Task: estimate the r2SCAN result for tetragonal Mo₃Si₂ (space group No. 127).
Answer: hyperbolic bandwidth 0.00 eV, C*ab 4, L* colour parameter 79, a* 2, yellowness (b*) 3 and lowest principal plasma energy 4.53 eV

Task: estimate the r2SCAN+rVV10 result for trigonal In₂Po (space group No. 164).
Answer: magnetic moment 0.00 Bohr magnetons per atom